tetragonal NiY<sub>2</sub>Sb<sub>4</sub> (#115)
functional: r2SCAN+rVV10
Y-4d N(E<sub>F</sub>) per eV per Y atom: 0.39
Ni-3d N(E<sub>F</sub>) per eV per Ni atom: 0.57
Sb-5s N(E<sub>F</sub>) per eV per Sb atom: 0.022
Sb-5p N(E<sub>F</sub>) per eV per Sb atom: 0.33